Formula  System  Functional  Remark  Result
reaction MoF₆* + SiI₃* → MoF₅* + SiFI₃* on Si-terminated hexagonal MoSi₂(101̄1)  -  optB88-vdW//rev-vdW-DF2  this method puts whole depositions too far uphill; the surface itself rearranges; an adsorbate has partly split  ΔE_r (each adsorbed species calculated separately) 0.00 eV
hydroxylated rutile SnO2(110), with 4.7 terminal OH and 4.7 bridging OH per nm²  reaction O-In(acac)2* + H2O → O-In(OH)(acac)* + Hacac (co-reactant's ligand exchange; following O-H* + In(acac)3 → O-In(acac)2* + Hacac; the grafted In is bonded to one O and one OH of the surface), 1.29 nm² cell  RPBE//r2SCAN+rVV10  not checked against measurements; other bonds change too; sensitive to the slab's thickness  reaction energy from separated reactants to separated products -0.15 eV; E_rxn with the gaseous product still adsorbed, relative to the separated reactants -0.08 eV; energy needed to release the adsorbed product into the gas phase -0.07 eV
H-terminated Si(001)-(2×1) except at the reaction site  reaction BH2* + H* → BH* + H2(g) (elimination from an adsorbed fragment; the group's H leaves with the other site's H) at neighbouring atoms of two dimers in one row (Si-BH2 and Si-H), 2.36 nm² cell  r2SCAN+rVV10  not checked against measurements  reaction energy ΔE_r to the isolated products 1.07 eV
CH₂C* dissociation to CHC* + H* at the (100) surface of iridium  -  rev-vdW-DF2  not checked against measurements  ΔE_r (each adsorbed species calculated separately) -0.34 eV
reaction HfCp2(NH)* → HfCp2* + NH* on Hf/N-terminated HfN(100)  -  r2SCAN+rVV10//rev-vdW-DF2  this method puts whole depositions too far uphill; an adsorbate's ring lies on the surface, and has nearly left its metal  ΔE_r (each adsorbed species calculated separately) 1.57 eV
reaction Ti(N(CH3)2)3Cp(NH)* → Ti(N(CH3)2)3(Cp)* + NH* on N/Ti-terminated TiN(100)  -  r2SCAN+rVV10//rev-vdW-DF2  this method puts whole depositions too far uphill  ΔE_r (each adsorbed species calculated separately) 0.70 eV
amorphous SiBCN with 8 at.% H (Si₂₈B₂₄N₅₄C₈H₁₀ model)  reaction B-C + CH3OH → B-OCH3 + H-C of one molecule with one B-C bond, at one 1.65 Å bond picked for a low transition state, with the attacked B bonded to 2 N and 1 C, and the leaving C to 3 B and 1 Si at angles of 103°, 113° and 117° to the bond  r2SCAN+rVV10  this method missed its lab check on reaction energies; the glass is a bond-switching model; this glass's gap and easiest reactions may be those of defects  ΔE_rxn (vs. free molecule + empty glass, negative = favourable) -1.20 eV
elementary step cyclo[CH₂CH₂CH₂CHCH]* → cyclo[CH₂CH₂CHCHCH]* + H* on C54-type TiSi₂(131) with mixed Si/Ti termination (lattice setting a < b < c)  -  optB88-vdW//rev-vdW-DF2  not checked against measurements  ΔE_r (each adsorbed species calculated separately) 0.28 eV
dissociation step *Al(CH₃)₃Cl → *Al(CH₃)₂Cl + *CH₃ on the (100) facet of Rh  -  rev-vdW-DF2  this method puts whole depositions too far uphill  ΔE_r (each adsorbed species calculated separately) -1.42 eV
glassy GeSe  reaction Ge-Se + NH3 → Ge-NH2 + H-Se of one molecule with one Ge-Se bond, mean over 3 typical bonds  PBE0-D3(BJ) on r2SCAN+rVV10 geometries  the same calculation in r2SCAN+rVV10 missed its lab check on reaction energies; a learned potential made the glass; many such bonds gave no path; at some sites the attacked bond doesn't fully break  ΔE_rxn (vs. free molecule + empty glass, negative = favourable) 1.25 eV
amorphous SiOC (9 at.% C, no H, modeled as Si₄₂C₁₀O₆₄)  reaction Si-O + HBr → Si-Br + H-O of one molecule with one Si-O bond, at one 1.67 Å bond picked as typical, with the attacked Si bonded to 3 O and 1 C, and the leaving O to 2 Si at an angle of 131° to the bond  rev-vdW-DF2 on r2SCAN+rVV10 geometries  the same calculation in r2SCAN+rVV10 missed its lab check on reaction energies; the glass is a bond-switching model  ΔE_rxn (vs. free molecule + empty glass, negative = favourable) 1.42 eV
hydroxylated (101) surface of α-cristobalite SiO₂, 4.9 OH nm⁻², all single silanols  reaction O-Sb(NMe2)2* + H → O-Sb(NMe2)* + HNMe2 (ligand's removal by a hydrogen atom; following O-H* + Sb(NMe2)3 → O-Sb(NMe2)2* + HNMe2; the grafted Sb is bonded to one O of the surface), 1.63 nm² cell  r2SCAN+rVV10  not checked against measurements  reaction energy from separated reactants to separated products -1.38 eV
the reaction Al(iPr-amd)Cl* → Al(iPr-amd)* + Cl* on Al/Cu-terminated θ-CuAl2(101)  iPr-amd: N,N'-diisopropylacetamidinate  rev-vdW-DF2  this method puts whole depositions too far uphill  ΔE_r (each adsorbed species calculated separately) 0.28 eV
ZnF₂(110) surface  ligand transfer F* + AlCl(CH3)2 → Cl* + AlF(CH3)2, which hands Cl to a top Zn atom (originally bonded to 5 F; already with 1 Cl in place of as many F), 1.65 nm² cell  rev-vdW-DF2//r2SCAN+rVV10  not checked against measurements; other bonds change too  energy change from the separated reactants to the products as adsorbed, desorption not included -1.41 eV
reaction TaHCp2(NH)* → TaHCp2* + NH* on N-terminated ε-TaN(10-11)  -  rev-vdW-DF2  this method puts whole depositions too far uphill; an adsorbate's ring lies on the surface, and has nearly left its metal  ΔE_r (each adsorbed species calculated separately) -0.31 eV
H-covered 4H-SiC(0001)  reaction Cl(g) + H* → HCl(g) (abstraction by a radical) at a surface Si atom, 0.98 nm² cell  HSE06-D3(BJ)//r2SCAN+rVV10 with a ωB97M-V cluster correction  not checked against measurements  reaction energy from separated reactants to separated products -0.44 eV; net energy change for adsorption plus surface reaction, starting from separated reactants and excluding product desorption -0.63 eV; energy change on desorption of the product molecule (adsorbed → gas) 0.18 eV
reaction SiCH3* → CH3* + Si* on Si-terminated HfSi(210) (axes b < c < a)  -  RPBE//rev-vdW-DF2  not checked against measurements  ΔE_r (each adsorbed species calculated separately) 0.41 eV
reaction Si2H6* → 2 SiH3* on Si-terminated PtSi(011) (axes b < a < c) precovered with 5.1 F per nm²  1.58 nm² cell  rev-vdW-DF2  not checked against measurements; it may split as it lands  ΔE_r (each adsorbed species calculated separately) -0.48 eV
dissociation of adsorbed CH₂NH₂ into CHNH₂* and H* on Si-terminated Mo₅Si₃(110)  -  optB88-vdW//rev-vdW-DF2  not checked against measurements  ΔE_r (each adsorbed species calculated separately) -0.02 eV
glassy TeO₂  reaction Te-O + HF → Te-F + H-O of one molecule with one Te-O bond, at one 2.13 Å bond picked for a low transition state, with the attacked Te bonded to 4 O, and the leaving O to 2 Te at an angle of 112° to the bond  PBE0-D3(BJ) on r2SCAN+rVV10 geometries  the same calculation in r2SCAN+rVV10 missed its lab check on reaction energies; a learned potential made the glass; the molecule splits at another bond first  ΔE_rxn (vs. free molecule + empty glass, negative = favourable) -0.72 eV
cleavage of CH₃CHNCH₃* into CH₃CNCH₃* and H* on Al/Cu-terminated η2-CuAl(001) (setting with b shortest and a longest)  -  rev-vdW-DF2  not checked against measurements  ΔE_r (each adsorbed species calculated separately) 0.15 eV
hydroxylated monoclinic HfO₂(1̄11) surface with terminal and bridging OH densities of 2.3 and 2.3 nm⁻², respectively  reaction O-H* + VCl4 → O-VCl3* + HCl (first ligand exchange), 1.31 nm² cell  rev-vdW-DF2//r2SCAN+rVV10  not checked against measurements  reaction energy ΔE, separated reactants → separated products, at the most favorable site found -1.66 eV
reaction Ru(cyclo[CH2CHCHCHCHCH])(PhEt)* → Ru(PhEt)* + cyclo[CH2CHCHCHCHCH]* on Ru(10-11)  PhEt: ethylbenzene  RPBE//rev-vdW-DF2  this method puts whole depositions too far uphill; an adsorbate's ring lies on the surface, and has nearly left its metal  ΔE_r (each adsorbed species calculated separately) -0.69 eV
cleavage of one H atom from adsorbed C₂H₆ to form C₂H₅* and H* on the Sc/Si termination of ScSi(010) (axes chosen so that c < a < b)  -  rev-vdW-DF2  not checked against measurements  ΔE_r (each adsorbed species calculated separately) -0.09 eV